DFT results

Formula & Case & Method & Remark & E_seg from atomic layer 9 to atomic layer 3 (negative if favourable) [eV] & ΔE(9→5) for segregation between atomic layers (negative if favourable) [eV] & Layer-9-to-layer-7 segregation energy, counting atomic layers (negative means favourable) [eV] \\
\hline
bare GaAs(001)-c(4×4) (β structure) & neutral B atom on Ga's site, 1.28 nm² supercell & HSE06-D3(BJ)//r2SCAN+rVV10 & r2SCAN+rVV10 missed its lab check & -0.85 & -0.08 & -0.09 \\